Within PBE+D3(BJ), MgSn3O4 in P4mm is found to have a density ρ of 5.345 g/cm3, an average nearest-neighbor distance of 2.146 angstrom, a lattice parameter along the a axis of 3.870 angstrom, a c lattice constant of 9.218 angstrom and an avg. NN distance at the Mg site (4 neighbors) of 1.984 angstrom.

HfV2Si6 in C222 was studied in DFT (r2SCAN), where its density ρ equals 6.038 g/cm3, its average nearest-neighbor distance equals 2.508 angstrom, its lattice parameter along the a axis equals 4.728 angstrom, its b equals 8.078 angstrom, its c lattice constant equals 6.465 angstrom and its avg. NN distance at the V site (10 neighbors) equals 2.637 angstrom.

Within HSE06@PBE, Mg2TlAlCl8 in Cmmm (P = 1 GPa) is found to have a theoretical Eg^dir of 3.685 eV.

Within DFT-PBEsol, Pb4S3Se in Pmmm ((001) in-plane biaxial strain of -3.6%) is found to have an energy relative to the unstrained structure of 25.39 meV per atom and a direction-averaged in-plane stress σip (positive for tension) of -4.464 GPa.

B2 ZrRu was studied in PET-OMAD-S (machine-learned potential), where its isotropic aggregate VP equals 5.500 km/s, its vt (polycrystal) equals 2.854 km/s and its Debye temperature ΘD from the average sound velocity equals 371.0 K.

Bi2TiAlO6 in P4/mmm (at 6 GPa) was studied in DFT-PBE, where its mean atomic volume equals 11 Å^3/atom.

Within SCAN, In2SeS in P63mc is found to have an average electron effective mass of 0.13 m0.

As2Te3 in C2/m (uniaxial strain ∥ [100]: -0.8%) was studied in DFT (LDA) (remark: doubtful: the gap is so narrow that the bands may be crossed or inverted), where its theoretical band gap equals 0.1 eV. In the lab, unstrained As2Te3 (C2/m) shows a band gap of 1.0 eV (298 K).